First-principles data

Zr₃CN (R3̄); PET-OMat-S (machine-learned potential) (remark: without LO-TO splitting); highest optical phonon frequency at Γ 544 1/cm
InGaAlN₃ (Cm); PET-OMat-S (machine-learned potential) (remark: without LO-TO splitting); highest optical phonon frequency at Γ 677 1/cm